An O atom (bonded to 1 In and 2 Ga; 3.25 Å from the defect) at interstitial H (charge +1; as a hydroxyl; nearest metals In at 2.6 Å, In at 2.7 Å, Ga at 2.8 Å, In at 2.8 Å and Ga at 2.9 Å) in amorphous In-Ga oxide (In:Ga = 1:1) was studied in r2SCAN meta-GGA (remark: not checked against measurements; a learned potential made the glass; without the cell's charged background, about 0.2 eV higher per unit of positive charge; with the core hole its sign may differ), where its O 1s binding energy shift in the initial-state approximation, relative to the O mean in the pristine film equals -0.05 eV and its O 1s binding energy shift without final-state effects, relative to the same atom in the absence of the defect equals 0.03 eV. Within r2SCAN meta-GGA, an O atom (bonded to 2 Ga and 1 Zn; 2.78 Å from the defect) at interstitial H (charge -1; as H on metal; nearest metals Ga at 1.6 Å, Ga at 2.1 Å, Ga at 3.0 Å, Ga at 3.1 Å and Zn at 3.3 Å) in non-crystalline Ga-Zn oxide of metal composition Ga:Zn = 5:1 (remark: not checked against measurements; a learned potential made the glass; usually not the lowest form at this charge; includes a lasting rearrangement of the glass; without the cell's charged background, about 0.2 eV higher per unit of positive charge; with the core hole its sign may differ) is found to have an O 1s binding energy shift in the initial-state approximation, relative to the O mean in the pristine film of 0.21 eV and an O 1s binding energy shift without final-state effects, relative to the same atom in the absence of the defect of 0.25 eV. An O atom (bonded to 1 In and 2 Ga; 3.38 Å from the defect) at interstitial H (charge -1; as a hydroxyl; nearest metals Ga at 2.4 Å, In at 2.7 Å, In at 2.8 Å, Zn at 3.0 Å and In at 3.0 Å) in amorphous In-Ga-Zn oxide (In:Ga:Zn = 1:1:2) was studied in r2SCAN meta-GGA (remark: not checked against measurements; a learned potential made the glass; it may ionize in a larger cell; metals trap two of the electrons, and in HSE06 such forms are almost never as stable as charge +1; includes a lasting rearrangement of the glass; without the cell's charged background, about 0.2 eV higher per unit of positive charge; with the core hole its sign may differ), where its O 1s binding energy shift in the initial-state approximation, relative to the O mean in the pristine film equals 0.32 eV and its O 1s binding energy shift without final-state effects, relative to the same atom in the absence of the defect equals -0.07 eV. Within r2SCAN meta-GGA, an O atom (bonded to 4 In; 3.33 Å from the defect) at interstitial H (charge +1; as a hydroxyl; nearest metals In at 2.6 Å, Zn at 2.6 Å, In at 2.7 Å, In at 2.9 Å and In at 3.0 Å) in non-crystalline In-Zn oxide of metal composition In:Zn = 1:1 (remark: not checked against measurements; a learned potential made the glass; includes a lasting rearrangement of the glass; without the cell's charged background, about 0.2 eV higher per unit of positive charge; with the core hole its sign may differ) is found to have an O 1s binding energy shift in the initial-state approximation, relative to the O mean in the pristine film of -0.06 eV and an O 1s binding energy shift without final-state effects, relative to the same atom in the absence of the defect of 0.05 eV. An O atom (bonded to 1 In and 2 Ga; 2.60 Å from the defect) at interstitial H (charge -1; as H on metal; nearest metals In at 1.7 Å, Zn at 1.9 Å, Ga at 2.3 Å, Ga at 2.9 Å and In at 3.3 Å) in a-InGaZnO (In:Ga:Zn = 1:3:2) was studied in r2SCAN meta-GGA (remark: not checked against measurements; a learned potential made the glass; usually not the lowest form at this charge; without the cell's charged background, about 0.2 eV higher per unit of positive charge; with the core hole its sign may differ), where its O 1s binding energy shift in the initial-state approximation, relative to the O mean in the pristine film equals 0.31 eV and its O 1s binding energy shift without final-state effects, relative to the same atom in the absence of the defect equals 0.08 eV. Within r2SCAN meta-GGA, an O atom (bonded to 2 In and 2 Zn; 2.86 Å from the defect) at an O vacancy (charge 0; the missing O was bonded to 3 In and 1 Zn; nearest metals Zn at 1.7 Å, In at 1.8 Å, In at 2.6 Å, In at 3.1 Å and In at 3.3 Å) in amorphous InGaZnO4 (cooled at 3 K/ps) (remark: not checked against measurements; a learned potential made the glass; with the core hole its sign may differ) is found to have an O 1s binding energy shift in the initial-state approximation, relative to the O mean in the pristine film of -0.47 eV and an O 1s binding energy shift without final-state effects, relative to the same atom in the absence of the defect of 0.11 eV. Within r2SCAN meta-GGA, an O atom (of a hydroxyl; neighbours Zn at 2.03 Å (which has 4 O), In at 2.20 Å (6 O); H at 0.985 Å; 0.99 Å from the defect) at interstitial H (charge -1; as a hydroxyl; nearest metals Zn at 2.4 Å, In at 2.4 Å, In at 2.8 Å, Zn at 3.0 Å and In at 3.0 Å) in non-crystalline In-Zn oxide of metal composition In:Zn = 1:2 (remark: not checked against measurements; a learned potential made the glass; it may ionize in a larger cell; metals trap two of the electrons, and in HSE06 such forms are almost never as stable as charge +1; without the cell's charged background, about 0.2 eV higher per unit of positive charge; with the core hole its sign may differ) is found to have an O 1s binding energy shift in the initial-state approximation, relative to the O mean in the pristine film of -0.14 eV and an O 1s binding energy shift without final-state effects, relative to the same atom in the absence of the defect of -0.03 eV. Within r2SCAN meta-GGA, an O atom (bonded to 4 Zn; 3.06 Å from the defect) at interstitial H (charge -1; as a hydroxyl; nearest metals Zn at 2.2 Å, Ga at 2.3 Å, Zn at 2.5 Å, Zn at 2.6 Å and Zn at 2.7 Å) in non-crystalline Ga-Zn oxide of metal composition Ga:Zn = 1:5 (remark: not checked against measurements; a learned potential made the glass; metals trap two of the electrons, and in HSE06 such forms are almost never as stable as charge +1; includes a lasting rearrangement of the glass; without the cell's charged background, about 0.2 eV higher per unit of positive charge; with the core hole its sign may differ) is found to have an O 1s binding energy shift in the initial-state approximation, relative to the O mean in the pristine film of -0.16 eV and an O 1s binding energy shift without final-state effects, relative to the same atom in the absence of the defect of -0.14 eV. Within r2SCAN meta-GGA, an O atom (bonded to 1 In, 1 Ga and 2 Zn; 3.20 Å from the defect) at an O vacancy holding one H (charge -1; as H on metal; the missing O was bonded to 1 In, 1 Ga and 1 Zn; nearest metals Ga at 2.1 Å, Zn at 2.3 Å, Zn at 3.1 Å, In at 3.4 Å and Zn at 3.5 Å) in a-InGaZnO (In:Ga:Zn = 1:3:6) (remark: not checked against measurements; a learned potential made the glass; it may ionize in a larger cell; metals trap two of the electrons, and in HSE06 such forms are almost never as stable as charge +1; without the cell's charged background, about 0.2 eV higher per unit of positive charge; with the core hole its sign may differ) is found to have an O 1s binding energy shift in the initial-state approximation, relative to the O mean in the pristine film of 0.18 eV and an O 1s binding energy shift without final-state effects, relative to the same atom in the absence of the defect of 0.17 eV. An O atom (bonded to 2 Ga and 1 Zn; 2.68 Å from the defect) at interstitial H (charge -1; as H on metal; nearest metals Zn at 1.6 Å, Zn at 1.7 Å, Zn at 2.4 Å, Zn at 2.8 Å and Ga at 3.5 Å) in non-crystalline Ga-Zn oxide of metal composition Ga:Zn = 2:1 was studied in r2SCAN meta-GGA (remark: not checked against measurements; a learned potential made the glass; usually not the lowest form at this charge; includes a lasting rearrangement of the glass; without the cell's charged background, about 0.2 eV higher per unit of positive charge; with the core hole its sign may differ), where its O 1s binding energy shift in the initial-state approximation, relative to the O mean in the pristine film equals -0.26 eV and its O 1s binding energy shift without final-state effects, relative to the same atom in the absence of the defect equals -0.11 eV. Within r2SCAN meta-GGA, an O atom (bonded to 1 In and 3 Zn; 3.02 Å from the defect) at an O vacancy (charge 0; the missing O was bonded to 1 In, 1 Ga and 2 Zn; nearest metals Ga at 1.7 Å, In at 1.9 Å, Zn at 2.4 Å, Zn at 2.9 Å and Zn at 2.9 Å) in amorphous In-Ga-Zn oxide (In:Ga:Zn = 3:1:2) (remark: not checked against measurements; a learned potential made the glass; includes a lasting rearrangement of the glass; with the core hole its sign may differ) is found to have an O 1s binding energy shift in the initial-state approximation, relative to the O mean in the pristine film of 0.46 eV and an O 1s binding energy shift without final-state effects, relative to the same atom in the absence of the defect of 0.29 eV. An O atom (neighbours In at 2.12 Å (which has 5 O), In at 2.15 Å (6 O), In at 2.31 Å (5 O), In at 2.33 Å (5 O); 2.76 Å from the defect) at an O vacancy holding one H (charge +1; as H on metal; the missing O was bonded to 3 In and 1 Ga; nearest metals In at 2.0 Å, In at 2.2 Å, In at 2.3 Å, Ga at 2.9 Å and In at 3.7 Å) in non-crystalline In-Ga oxide of metal composition In:Ga = 3:1 was studied in r2SCAN meta-GGA (remark: not checked against measurements; a learned potential made the glass; without the cell's charged background, about 0.2 eV higher per unit of positive charge; with the core hole its sign may differ), where its O 1s binding energy shift in the initial-state approximation, relative to the O mean in the pristine film equals 0.20 eV and its O 1s binding energy shift without final-state effects, relative to the same atom in the absence of the defect equals 0.59 eV.